- RhGa3 [Cmcm, orthorhombic], (001) slab, terminated by Ga over RhGa: r2SCAN work function 4.12 eV
- CoRh4Ga3 [Pmmm, orthorhombic], (010) slab, terminated by Rh2Ga2 over CoRh2Ga: r2SCAN work function 4.79 eV
- Nb5Bi [Cmmm, orthorhombic], (130) slab, terminated by half a layer of Nb over Nb and Nb2Bi: r2SCAN work function 3.65 eV
- La2NiIrZn4 [Amm2, orthorhombic], (001) slab, terminated by La over 2 Zn: r2SCAN work function 2.55 eV
- ErNi4Au [F-43m, cubic], (110) slab, terminated by ErNi2Au over 2 Ni: r2SCAN work function 3.82 eV
- Sr4Ti4O11 [Amm2], (111) surface, ending in 2 Ti over Sr2O5: r2SCAN work function 3.02 eV
- Pd5HgSe [P4/mmm, tetragonal], (101) slab, terminated by Pd over Pd and Pd: r2SCAN work function 4.48 eV
- iridium trioxide [R-3c, rhombohedral], (10-10) slab, terminated by 0.5 O (out of IrO3) over half a layer of IrO3 and IrO3: r2SCAN work function 6.97 eV
- ZrGe2 [Cmcm], (001) surface, ending in ZrGe2 over ZrGe2: r2SCAN work function 4.25 eV
- AgInTiS3 [Cmcm, orthorhombic], (011) slab, terminated by S over S and In: r2SCAN work function 5.38 eV
- LaPd6Bi [P4/mmm, tetragonal], (001) slab, terminated by PdBi over 2 Pd: r2SCAN work function 4.30 eV
- Y3As2P [P-3m1], (10-10) surface, ending in Y (out of YAs) over As (out of YAs) and YP: r2SCAN work function 2.33 eV
- Y4Sb3 [I-43d, cubic], (100) slab, terminated by half a layer of Y over Sb: r2SCAN+rVV10 work function 3.12 eV
- Sr2AuAl7 [P4mm, tetragonal], (112) slab, terminated by AuAl over Sr2Al4: r2SCAN work function 3.76 eV
- ZrWMo [Imma, orthorhombic], (110) slab, terminated by Zr over WMo: r2SCAN work function 3.49 eV
- MnFeCo2 [P4/mmm, tetragonal], (001) slab, terminated by Co over Fe: r2SCAN work function 4.01 eV
- Sr2IrPd3Sn4 [P-4m2, tetragonal], (101) slab, terminated by half a layer of Sr over PdSn: r2SCAN work function 2.88 eV
- LaMgAg [P-62m, hexagonal], (0001) slab, terminated by La3Ag over Mg3Ag2: r2SCAN work function 2.76 eV
- La2MgCu2 [P4/mbm], (110) surface, ending in half a plane of Mg over La: r2SCAN work function 3.18 eV
- inverse perovskite Ti3InC, (111) slab, terminated by C over Ti3In: r2SCAN work function 5.22 eV
- CaCo2As2 [I4/mmm], (103) surface, ending in Co over As: r2SCAN work function 4.03 eV
- Y3RhSi3 [C2/m, monoclinic], (001) slab, terminated by Y over Si: r2SCAN work function 3.05 eV
- Heusler Ni2MnSn [Fm-3m, cubic], (111) slab, terminated by half a layer of Mn over Ni: r2SCAN work function 3.83 eV
- breithauptite (nickel antimonide) [P6_3/mmc, hexagonal], (0001) slab, terminated by Ni over Sb: r2SCAN work function 4.41 eV
- Ho5Mg24 [I-43m, cubic], (100) slab, terminated by 2 Mg over 2 Ho: r2SCAN work function 3.51 eV
- Nb6Zn7 [R-3m, rhombohedral], (10-11) slab, terminated by Nb over Zn: r2SCAN work function 4.04 eV
- platinum monoboride [R-3m, rhombohedral], (0001) slab, terminated by Pt over B: r2SCAN work function 4.66 eV
- Ti3VN4 [Pm-3m, cubic], (100) slab, terminated by TiVN2 over Ti2N2: r2SCAN work function 2.99 eV
- HfZr2N [Cmc21], (021) surface, ending in Zr over Zr and Zr: r2SCAN work function 3.22 eV
- Hf4CoP [P4/mcc], (100) surface, ending in Hf over Hf and Co: r2SCAN work function 3.62 eV
- La9AlSn2 [P4/mmm, tetragonal], (001) slab, terminated by 2 La over LaAl: r2SCAN work function 3.14 eV
- hexagonal pentavanadium trisilicide, (0001) slab, terminated by 2 V over V3Si3: r2SCAN work function 3.40 eV